First-principles data

[r2SCAN+rVV10 with HSE06 band edges] CdPSe3 on MoTe2 (remark: this method failed a lab check: barrier for holes): hole barrier from the lower sheet into the upper = 1.15 eV
[r²SCAN] HfGeO4 (hafnium germanate) in I41/a, no. 88: bulk modulus = 238 GPa [lab value: bulk modulus = 242 GPa]
[r2SCAN+rVV10 with HSE06 band edges] P63/mmc Re(10-11) on Ia-3 Sc2O3(110) (remark: this method failed a lab check: a barrier's change between two metals on one substrate): electron barrier = 1.67 eV, hole barrier = 4.02 eV
[r2SCAN+rVV10 with HSE06 band edges] orthorhombic Bi2TeO5 (100) on cubic Ge (100): valence offset (film less substrate) = -3.26 eV, conduction offset (film less substrate) = -0.841 eV
[r2SCAN+rVV10 with HSE06 band edges] Fm-3m CdF2(110) on F-43m CdSe(110): valence offset (film less substrate) = -3.67 eV, conduction offset (film less substrate) = 0.161 eV
[r2SCAN+rVV10 with HSE06 band edges] C2/c LiTa3O8(110) on P-4m2 InGaAs2(100) [zincblende (110)], fit 2: valence offset (film less substrate) = -3.50 eV, conduction offset (film less substrate) = 0.846 eV
[r2SCAN+rVV10] 1L-InOBr/1L-PtSe2: binding energy = 11.3 meV/Å², spacing = 3.44 Å, interface dipole = -0.0157 eV
[r²SCAN] Al on AlGaAs2(110): interface energy = 0.970 J/m²